First-principles data

Calculations on a neutral Fe vacancy defect (next to 8 Fe) in D03 triiron silicide (32-atom cell) with DFT-LDA yield an electronic density of states near the Fermi level (within about 0.4 eV) of 1.079 states/eV per atom, a DOS spin polarization near E$_F$ of 20.68 % and a largest atomic spin magnetic moment of 2.343 Bohr magnetons. Calculations on Hf$_2$Zr$_2$CN$_3$ [R3m] with r²SCAN+rVV10 yield an electronic density of states near the Fermi level (within about 0.4 eV) of 0.275 states/eV per atom. With r²SCAN, we obtain for MnNi$_2$Pd$_3$Ge$_3$ [Amm2] an electronic density of states near the Fermi level (within about 0.4 eV) of 0.297 states/eV per atom, a DOS spin polarization near E$_F$ of -19.51 % and a largest atomic spin magnetic moment of 3.908 Bohr magnetons. Calculations on the KNaTe(001) surface [Pnma] (9.4 Å film) with GGA-PBEsol (remark: doubtful: it includes the strain energy of another functional's geometry) yield a surface energy per unit area of 0.28 J m⁻². With GGA-PBE, we obtain for BaSrGe2O6 [P4/mmm] (remark: doubtful) an electronic density of states near the Fermi level (within about 0.4 eV) of 0.036 states/eV per atom. With optB88-vdW, we obtain for Ta$_2$NbN$_3$ [P$\bar{6}$] (remark: doubtful) an electronic density of states near the Fermi level (within about 0.4 eV) of 0.153 states/eV per atom. Calculations on the Li$_4$CdP$_2$(11$\bar{2}$0) surface [R$\bar{3}$m] (4.4 Å film) with BLYP yield an EA of 1.94 eV. With PBE0, we obtain for Al$_3$Ga$_3$As$_4$Bi$_2$ [Cm] a calculated width of the largest electronic gap close to E$_F$ of 1.402 eV and a calculated energy separation between the highest filled and lowest empty states of 1.402 eV. Calculations on MgSn$_2$Br$_6$ [P$\bar{3}$1m] with MACE-MPA-0 (machine-learned potential) yield a lowest q = 0 optical phonon frequency ν$_{opt}$ (minus sign if imaginary) of 20.51 1/cm. Calculations on monoclinic ordered Cd0.25Zn0.75Se0.25S0.25Te0.5 [Cm] with Stillinger-Weber (force field) yield a mean atomic volume of 26.0 A^3/atom. With GGA-PBEsol, we obtain for the Mn$_2$CuAl(110) surface [Pmmm] (6.4 Å film) an electronic density of states near the Fermi level (within about 0.2 eV) of 0.863 states/eV per atom, a DOS spin polarization near E$_F$ of -39.67 % and a largest atomic spin magnetic moment of 3.262 Bohr magnetons. Calculations on the marcasite-type nickel diantimonide(010) surface (12.6 Å film) with GGA-PBEsol yield an electronic density of states near the Fermi level (within about 0.2 eV) of 0.515 states/eV per atom.